DFT results

1. Zr4TaN4(001) slab [I4/m], 9.2 Å thick layer: HISS calculated band gap 0.00 eV
2. Ag2In [Cmcm], (001) surface, 4.8 Å film: HSE06 calculated band gap 0.00 eV
3. Cu6ZnAl [P-6m2], neutral Zn-on-Cu antisite (site 2 of 2), 24-atom cell, from the pure elements: r2SCAN defect formation energy 0.05 eV
4. SnGe2Si5 [Pm], point defect Ga_Ge (next to 3 Si and 1 Sn), substituted fraction x = 1/8: HSE06 (remark: doubtful: it includes the strain energy of another functional's geometry) substitution energy 0.61 eV
5. TaPt2S2Se4 [P3m1], neutral S-on-Se antisite (site 2 of 4), 36-atom cell: vdW-DF-cx density of states within about 0.4 eV of the Fermi level 0.258 states/eV per atom
6. Fe6AlSi5 [Immm]: PBEsol lattice constant a 3.896 Å, lattice constant b 5.511 Å, lattice constant c 11.68 Å, density 6.652 g/cm³, mean distance to the nearest neighbour 2.366 Å, shortest distance between two atoms 2.358 Å
7. Ge3SiC [C2/m], point defect V_Ge× (next to 1 C), 30 atoms per supercell: HSE06 density of states within about 0.4 eV of the Fermi level 0.139 states/eV per atom
8. L11 PtCu [R-3m], Pb substituting for Pt, 1 in 16: r2SCAN lattice constant a 2.746 Å, lattice constant c 12.76 Å, mean distance from the doped site to its 12 nearest neighbours 2.762 Å, change in volume per atom 2.017 %
9. Hf2Ta3Ge4 [P2_1/c], point defect Zn_Ge (next to 1 Ge, 4 Hf and 4 Ta), substituted fraction x = 1/16: HSE06 density of states within about 0.4 eV of the Fermi level 0.243 states/eV per atom
10. In2PAs [Pmm2], neutral In vacancy (site 1 of 5), 32-atom cell, from the pure elements: HSE06 (remark: doubtful: it includes the strain energy of another functional's geometry) defect formation energy 3.97 eV
11. Sr2AlO4 [I4/mmm]: HSE06 calculated band gap 0.00 eV
12. Ru2Co3Ni(11-20) slab [P3m1], 6.5 Å thick layer: HSEsol (remark: doubtful: it includes the strain energy of another functional's geometry) surface energy 2.50 J/m²